Calculated properties

At the rev-vdW-DF2 level, the band of the N-H stretch of weakly hydrogen-bonded NH bonded to two Si (9 modes per cell) on β-Si3N4(0001) with 6.0 Cl and 6.0 NH per nm² (1.5 nm² cell) (remark: not checked against measurements) shows an infrared band strength per cell for out-of-plane polarisation of 86 km/mol.
At the CCSD(T)//PBE0-D3(BJ) level, the gas-phase reaction SeH(NHMe) → SeH + NHMe (remark: not checked against measurements) shows a BDE at 298 K of 218.7 kJ/mol.
At the LDA on r²SCAN+rVV10 geometries level, a shorted capacitor of wurtzite Al0.67Sc0.33N (0001) between Ti-ended TiN(111) electrodes (8 cation planes thick, ordered alloy with zigzag chains of the rarer cation, rock-salt TiN strained to fit the film, abrupt single-domain model, with 2/3 N added for each outermost cation at its top interface, at the bottom electrode) (remark: the same calculation in r2SCAN+rVV10 missed its lab check; the electrode is strained by up to 5.6%; an electrode reconstructed; includes any change in the interface's bonding) shows a change in electron Schottky barrier height on polarization reversal (P away from minus toward the electrode) of -0.92 eV.
According to hybrid DFT (HSE06), interstitial H next to interstitial O in monoclinic HfO2 (P21/c) (charge 0, spin 1/2, about C1 symmetry, nucleus: Hf with 7 O at 2.04 to 2.24 Å, 4.32 Å from the atom with the most spin) (remark: this charge is never the stable one; the isotropic part lacks core polarization) has a ¹⁷⁷Hf Fermi contact hyperfine interaction of 6.63 MHz and a dipolar ¹⁷⁷Hf hyperfine coupling constant T (A∥ = a_iso + 2T) of 1.11 MHz.
At the r²SCAN+rVV10//rev-vdW-DF2 level, the step in which adsorbed CH3OH and adsorbed F react to give adsorbed CH3O and adsorbed HF on Rh(111) (remark: not checked against measurements; the slab's lower magnetic state isn't used) shows an energy of reaction with all species adsorbed separately of 0.17 eV.
At the LAK on r²SCAN geometries level, a Zn atom (neighbours O at 1.91, 1.93, 2.02 and 2.04 Å; nearest metal Ga at 3.05 Å; 4.2 Å from the defect) at an O vacancy holding one H (charge 0; as H on metal; the missing O was bonded to 3 Ga; nearest metals Ga at 1.5 Å, Ga at 2.0 Å, Ga at 2.7 Å, Zn at 2.8 Å and Zn at 3.4 Å) in Ga-Zn-O in the amorphous phase (Ga:Zn at. ratio 2:1) (remark: not checked against measurements; a learned potential made the glass; the isotropic part lacks core polarization; this form is never the stable one in HSE06) shows a ⁶⁷Zn isotropic hyperfine parameter A_iso of 17.3 MHz, a smallest-magnitude principal value of the ⁶⁷Zn hyperfine tensor of 16.6 MHz, an intermediate-magnitude principal component of the zinc-67 hyperfine interaction of 16.7 MHz and a largest-magnitude principal value of the ⁶⁷Zn hyperfine tensor of 18.7 MHz.
At the RPBE level, Cu2 cluster adsorbed on the bare (100) surface of distorted cubic TaN (lowest form found, unreacted with the surface) (remark: the same calculation in r2SCAN+rVV10 missed its lab check; a soft, vacancy-free slab, unlike the real crystal) shows a binding energy per atom relative to isolated adatoms (positive = bound) of 0.23 eV, a dissociation energy for loss of one atom as an isolated adatom of 0.45 eV, a formation energy per atom with respect to bulk metal of 1.09 eV and a mean adsorption energy per atom relative to free atoms (positive = exothermic) of 1.95 eV.
According to r²SCAN+rVV10, wurtzite AlN with 16.7% Ca and 16.7% Hf on the cation sublattice ((0001) film at +2% biaxial strain, one quasi-random Al32Ca8Hf8N48 cell) (remark: this method missed its lab check) has an electromechanical coupling coefficient k_t² of 18.6 %.
According to PBE0-D3(BJ)/SMD//B3LYP-D4, the cleavage of the Si–O bond in the Al silicate model cluster Si(OH)3-OAl(OH)2(H2O) by aqueous HF in the presence of H3O⁺ (3 further explicit waters, etchant at 1 mol/L, its parts already together, associative path) (remark: this method missed its lab check; includes the metal's uptake of water; the metal may hold too few waters; forms with a further bridge, which can be much lower, were left out) has a ΔGPC relative to isolated reactants (T = 25 °C) of -29.3 kJ/mol.
According to PBEsol (partly with r²SCAN force constants) + T-matrix and Boltzmann transport, the Cr_Si defect in 4H-SiC (4H polytype, hexagonal (h) Si site, neutral, 2 unpaired electrons, 1e20 defects/cm³) (remark: the same calculation in r2SCAN missed its lab check; leaves out scattering by the defect's spin or reorientation; from a small supercell, whose images affect the defect strongly) has an avg. phonon-defect scattering rate (ΔIFC only, f = 2 THz) of 0.090 ns⁻¹, an avg. phonon-defect scattering rate (ΔIFC only, f = 3 THz) of 0.46 ns⁻¹, an avg. phonon-defect scattering rate (ΔIFC only, f = 4 THz) of 1.5 ns⁻¹, an avg. phonon-defect scattering rate (ΔIFC only, f = 6 THz) of 9.3 ns⁻¹, an avg. phonon-defect scattering rate (ΔIFC only, f = 8 THz) of 64 ns⁻¹ and an avg. phonon-defect scattering rate (ΔIFC only, f = 12 THz) of 42 ns⁻¹.
According to hybrid DFT (HSE06), the chlorine-on-oxygen substitutional defect in amorphous indium-gallium-zinc oxide (In:Ga:Zn molar ratio of 10:1:1) (remark: a learned potential made the glass; not checked against measurements; the sites that gave a value needn't be typical) has a site-to-site spread (1σ) in the reaction energy of filling V_O from ½Cl2 (empty q = 0, filled q = +1, EF at the CBM) of 0.84 eV and a site-to-site spread (1σ) in the reaction energy of filling V_O from ½Cl2 (empty q = +2, filled q = +1, EF at the CBM) of 0.22 eV.
According to HSE06 + transition-state theory with r²SCAN prefactors, interstitial H in amorphous In-Ga-Zn oxide (In:Ga:Zn = 3:2:1) (174-atom sample no. 2) (remark: a learned potential made the glass; the activation energy is too high, to judge by measurements) has an Ea(D) of the defect (q = +1, 100–400 °C) of 1.01 eV and a log10 of the pre-exponential factor of the diffusion coefficient in cm²/s, q = +1, from 100 to 400 °C of -1.8.
At the DFT (r2SCAN) level, interstitial O in amorphous In-Zn oxide (In:Zn = 5:1) (charge 0, as a peroxide ion, with O bonded to In at 2.26 Å, In at 2.33 Å, and O bonded to Zn at 2.06 Å, In at 2.29 Å, In at 2.36 Å) (remark: a learned potential made the glass) shows an O–O bond length of 1.488 Å, a highest harmonic wavenumber of the defect with the host atoms frozen of 829 cm^-1 and a mean QTAIM charge of those O atoms of -0.71 e.
According to HSE06 on r²SCAN geometries, a Zn atom (bonded to 4 O at 1.91 to 1.99 Å) in amorphous mixed oxide of indium, gallium and zinc in the atomic proportions 1:2:1 (defect-free, quenched sample 4) (remark: such values missed their lab check; a learned potential made the glass) has a ⁶⁷Zn quadrupolar coupling constant C_Q of 17.9 MHz.
At the ωB97M-V/C-PCM//B3LYP-D4 level, NH3-facilitated water attack on cluster-modeled InAs (In(OH)2(H2O)-AsH2) with In-As bond rupture in an aqueous medium (3 further explicit waters, etchant at 1 mol/L, a path on which the metal first binds the new group) (remark: this method missed its lab check; includes the metal's uptake of water; the metal may hold too few waters) shows a Gibbs energy of the third intermediate relative to the separated reactants (with the bond whole and no new group other than water on the metal, 25 °C) of 42.5 kJ/mol and a ΔGPC relative to isolated reactants (T = 25 °C) of 32.2 kJ/mol.
At the harmonic transition-state theory on RPBE//rev-vdW-DF2 level, the conversion of surface-bound cyclo[C(CH2)CCHCHCH] to surface-bound cyclo[C(CH2)CCCHCH] and one hydrogen adatom on the scandium/silicon-terminated (010) face of ScSi (cell edges c < a < b) shows a log10 k_fwd (s⁻¹) at 200 °C of -2.9, a log10 k_fwd (s⁻¹) at 300 °C of -0.1, a log10 k_fwd (s⁻¹) at 400 °C of 1.9 and a common logarithm of the rate constant of the back reaction in s⁻¹ per site, at 300 °C and unit coverages of 2.3.